Within rev-vdW-DF2, an ordered monolayer of the carboxylic acid C9H18O2 (R-COOH → RCOO* + H*, R = octyl, H* on a surface anion) on bare α-Al2O3(1-102) (remark: this kind of calculation missed its lab check) is found to have a grafting density that minimizes the energy per molecule (candidates 2.74 and 4.11) of 4.11 molecules/nm².

B on Si's site next to O on N's site in Si2N2O (space group Cmc21) (charge -1, spin 1/2, about C1 symmetry, nucleus: Si with 1 O at 1.64 Å, 3 N at 1.71 to 1.78 Å and 1 B at 2.27 Å, 2.27 Å from the atom with the most spin) was studied in HSE (remark: this charge is never the stable one; the isotropic part lacks core polarization), where its weakest principal silicon-29 hyperfine coupling equals 6.79 MHz, its median-magnitude eigenvalue of A(²⁹Si) equals 7.65 MHz and its largest-magnitude principal component of A(²⁹Si) equals -28.2 MHz.

The reaction O(g) → O(surface) on initially bare InP(110), after adsorbing 16.3 O per nm² (1.47 nm² cell) was studied in RPBE//r2SCAN+rVV10 (remark: r2SCAN+rVV10 missed its lab check on metals; a rebuilt layer, which a real surface needn't reach), where its coverage-averaged reaction energy, 0 → this coverage equals -5.45 eV.

Within RPBE on r2SCAN+rVV10 geometries, a shorted capacitor of wurtzite AlN (0001) on Pt(111) and under Ti-ended TiN(111) (8 cation planes thick, fcc Pt and rock-salt TiN strained to fit the film, abrupt single-domain model, polarized away from the top interface) (remark: not checked against measurements) is found to have an electric field in the film perpendicular to the interfaces (positive in the polarisation direction) of 6.8 MV/cm.

A Zn atom (bonded to 5 O at 2.01 to 2.39 Å) in amorphous In-Zn-O with In:Zn = 2:1 (pristine structure from quench run 4) was studied in HSE06 on r2SCAN geometries (remark: such values missed their lab check; a learned potential made the glass), where its ⁶⁷Zn NMR quadrupolar coupling parameter C_Q equals -10.5 MHz.

The band of the O-H stretch of OH bonded to Si (one mode per cell) at the reacting site after the step (O)2Hf(NEtMe)2* + H2O → (O)2Hf(NEtMe)(OH)* + HNEtMe (earlier: Hf(NEtMe)4 binds at O-H and loses NEtMe as HNEtMe, then the grafted group loses NEtMe as HNEtMe to another O-H) on SiO2 (amorphous, surface OH: 4.1 nm⁻²) (simulation cell of 1.5 nm²) was studied in rev-vdW-DF2 (remark: not checked against measurements; one small patch, and a learned potential made the glass; the product may have lower forms), where its IR intensity per cell with the field normal to the surface equals 24 km/mol.

An In atom (with a share of the trapped electrons; neighbours O at 2.12, 2.19, 2.26, 2.45 and 2.65 Å; nearest metal Ga at 2.79 Å; 1.64 Å from the defect) at an O vacancy (charge 0; the missing O was bonded to 2 In and 1 Ga; nearest metals In at 1.6 Å, Ga at 1.7 Å, In at 2.6 Å, In at 3.3 Å and In at 3.6 Å) in amorphous In-Ga-O with In:Ga = 2:1 was studied in HSE06 ΔSCF on r2SCAN geometries (remark: not checked against measurements; a learned potential made the glass), where its In 3d core-level binding energy shift relative to the In average in the defect-free film equals -0.07 eV.

Within harmonic transition-state theory on rev-vdW-DF2, HCOOH* → HCO* + OH* on PF3-precovered Ru(0001) (2.9 PF3/nm²) (A = 1.02 nm²) (remark: this method missed its lab check on clean surfaces' barriers; any barrier to entering the layer is left out) is found to have a log10 of the unblocked reaction probability per gas-surface encounter at 300 °C (no blocking by the layer) of -0.2.

Within ωB97M-V/SMD//B3LYP-D4, Ge–Ge oxidation by H2O2(aq) in the GeH2(GeH3)-GeH3 cluster model of Ge (+4 explicit H2O, 1 M etchant, 1-step oxidation) (remark: this method missed its lab check; ωB97M-V's barriers for Ge and SiGe are far above those from measured etch rates) is found to have a gas-phase ΔE_el part of the activation Gibbs energy at 25 °C of 109.9 kJ/mol, an implicit solvation term in ΔG‡ (25 °C) of 5.7 kJ/mol, a zero-point correction to the Gibbs free energy barrier at 25 °C of -0.7 kJ/mol, a thermal enthalpy contribution to ΔG‡ at 25 °C of 0.9 kJ/mol and a contribution of the entropy of activation to ΔG‡ at 25 °C (−TΔS‡) of 50.4 kJ/mol.

The band of the free N-H stretch of hydrogen-bonded NH2 bonded to Hf and Si (one mode per cell) at the reacting site after the step N-H* + Hf(OMe)4 → N-Hf(OMe)3* + MeOH on β-Si3N4(0001) with 6.0 NH2 and 6.0 NH per nm² (1.5 nm² cell) was studied in GGA-PBEsol (remark: not checked against measurements; the product may have lower forms), where its IR intensity per cell with the field normal to the surface equals 0.2 km/mol.

Pd on Bi's site in BiSbTe3 (space group P2/m) (an ordered alloy) was studied in r2SCAN+rVV10, where its nearest-neighbour Pd–Te distance, charge state 0 equals 2.73 angstrom, its Pd off-site displacement, q = 0 equals 0.28 angstrom, its nearest-neighbour Pd–Te distance, charge state -1 equals 2.70 angstrom, its Pd off-site displacement, q = -1 equals 0.24 angstrom, its nearest-neighbour Pd–Te distance, charge state -3 equals 2.61 angstrom and its Pd off-site displacement, q = -3 equals 1.71 angstrom.

In on Hf's site next to Y on Hf's site in monoclinic HfO2 (space group P21/c) (charge -1, spin 1/2, about C1 symmetry, nucleus: Y with 7 O at 2.17 to 2.34 Å, part of the defect, 4.3 Å from the atom with the most spin) was studied in HSE (remark: this charge is never the stable one; the isotropic part lacks core polarization), where its smallest-magnitude principal component of A(⁸⁹Y) equals -0.96 MHz, its intermediate-magnitude principal value of the ⁸⁹Y hyperfine tensor equals -0.99 MHz and its largest-magnitude principal value of the ⁸⁹Y hyperfine tensor equals -2.55 MHz.